Simulation summary

Rb2NaBP2 (C2/m) was studied in r²SCAN+rVV10, where its energy offset between the first and second valence bands equals 0.05 eV. Within DFT-r2SCAN, Ca2SnO4 (calcium orthostannate) (Pccn, No. 56) is found to have an energy offset between the first and second valence bands of 0.00 eV. K2Ti(O2)F4·H2O (P21/c, No. 14) was studied in DFT-r2SCAN, where its energy offset between the first and second valence bands equals 0.00 eV. Within r²SCAN+rVV10, Hf3Ba2S8 (C2/m, No. 12) is found to have an energy offset between the first and second valence bands of 0.04 eV. Within DFT-r2SCAN, CaMg2S3O12 (P63/m, No. 176) is found to have an energy offset between the first and second valence bands of 0.00 eV. Within r²SCAN+rVV10, C4H2CsN3O4 (P21/c, No. 14) is found to have an energy offset between the first and second valence bands of 0.00 eV. ordered KNaTe0.5S0.5 (P4mm, No. 99) was studied in r²SCAN+rVV10, where its energy offset between the first and second valence bands equals 0.00 eV. LuScO3 (lutetium scandate) (P63/mmc, No. 194) was studied in DFT-r2SCAN, where its energy offset between the first and second valence bands equals 0.15 eV. Within r²SCAN+rVV10, NH4CH2NS2 (ammonium dithiocarbamate) (Cc, No. 9) is found to have an energy offset between the first and second valence bands of 0.00 eV. Within r²SCAN+rVV10, HgK2Po (Fm-3m, No. 225) is found to have an energy offset between the first and second valence bands of 0.42 eV. Within r²SCAN+rVV10, BaAs2S4 (P21/c) is found to have an energy offset between the first and second valence bands of 0.00 eV. Within DFT-r2SCAN, HfInCuSe3 (Cmcm, No. 63) is found to have an energy offset between the first and second valence bands of 0.00 eV. TaSeO5 (P1, No. 1) was studied in DFT-r2SCAN, where its energy offset between the first and second valence bands equals 0.21 eV. Ba2OS (Pmn21, No. 31) was studied in r²SCAN+rVV10, where its energy offset between the first and second valence bands equals 0.00 eV. Pd2SBr2 (I41/amd, No. 141) was studied in r²SCAN+rVV10, where its energy offset between the first and second valence bands equals 0.00 eV. BaLi3Sb2 (C2/m, No. 12) was studied in r²SCAN+rVV10, where its energy offset between the first and second valence bands equals 0.15 eV.